DFT results

MgIrGe2 in Cmcm by r²SCAN => main component V$_{zz}$ of the EFG tensor at Ir -6.57 ×10²¹ V/m², EFG asymmetry parameter η at the Ir site 0.41
GaIrRhTa in I$\bar{4}$m2, #119 by r²SCAN => main component V$_{zz}$ of the EFG tensor at Ir -5.07 ×10²¹ V/m², EFG asymmetry parameter η at the Ir site 0.00, Ir NQCC (absolute value) 100 MHz, Ir NQR frequency ν$_{NQR}$ (highest line) 50.0 MHz